{"compound": "Mg₂VCo₅B₂", "space_group": "P4/mbm", "method": "r2SCAN", "heat of formation [eV atom⁻¹]": -0.14}
{"compound": "Hg₃MoF₆", "space_group": "C2/m", "method": "r²SCAN+U+rVV10", "heat of formation [eV atom⁻¹]": -1.89}
{"compound": "Sn2Ge4Te7", "space_group": "R-3m", "method": "r²SCAN+rVV10", "heat of formation [eV atom⁻¹]": -0.11}
{"compound": "CuMnO₂F₂", "space_group": "Cmmm", "method": "r²SCAN+U+rVV10", "heat of formation [eV atom⁻¹]": -1.73}
{"compound": "Co₅Ga", "space_group": "C2/m", "method": "r2SCAN", "heat of formation [eV atom⁻¹]": -0.02}
{"compound": "YPt₄Ag", "space_group": "F4̄3m", "method": "r2SCAN", "heat of formation [eV atom⁻¹]": -0.79}
{"compound": "Zr₆IrSn₂", "space_group": "P6̄2m", "method": "r2SCAN", "heat of formation [eV atom⁻¹]": -0.63}
{"compound": "Ba₂Sn₄Bi₅", "space_group": "C2/m", "method": "r²SCAN+rVV10", "heat of formation [eV atom⁻¹]": -0.31}
{"compound": "Dy₂Fe₂Si₂C", "space_group": "C2/m", "method": "r2SCAN", "heat of formation [eV atom⁻¹]": -0.64}
{"compound": "NaGaO₂", "space_group": "Pbca", "method": "r2SCAN", "heat of formation [eV atom⁻¹]": -2.05}
{"compound": "Sr2MgIr3Sn4", "space_group": "P-4m2", "method": "r2SCAN", "heat of formation [eV atom⁻¹]": -0.48}
{"compound": "CsKCeBr₆", "space_group": "P3̄1c", "method": "r²SCAN+rVV10", "heat of formation [eV atom⁻¹]": -1.88}
{"compound": "TlIrOsO₆", "space_group": "Imma", "method": "r2SCAN", "heat of formation [eV atom⁻¹]": -0.96}
{"compound": "LaAuZnP₂", "space_group": "P3m1", "method": "r2SCAN", "heat of formation [eV atom⁻¹]": -0.85}
{"compound": "BaCoCr₂O₈", "space_group": "C2/m", "method": "r²SCAN+U", "heat of formation [eV atom⁻¹]": -2.04}
{"compound": "MgCr2HfS6", "space_group": "R3", "method": "r2SCAN", "heat of formation [eV atom⁻¹]": -1.32}